{"compound": "third intermediate in the aqueous cleavage of the B-O bond of B(OH)F-OSi(OH)3 (a cluster model of borosilicate glass) by water (helped by H3PO4)", "system": "3 further explicit waters, etchant at 1 mol/L, associative path; at this point: adduct", "method": "ωB97M-V/SMD//B3LYP-D4", "Wiberg bond order between the central B and the leaving O": 0.57, "q_IAO(central B) [e]": 0.97, "leaving-oxygen IAO charge [e]": -0.79}
{"compound": "second intermediate in the aqueous cleavage of the B-O bond of BF2-OSi(OH)3 (a cluster model of borosilicate glass) by H3PO4 with H3O⁺", "system": "3 further explicit waters, etchant at 1 mol/L, its parts already together, associative path; at this point: adduct", "method": "ωB97M-V/SMD//B3LYP-D4", "Wiberg bond order between the central B and the leaving O": 0.59, "q_IAO(central B) [e]": 1.03, "leaving-oxygen IAO charge [e]": -0.76}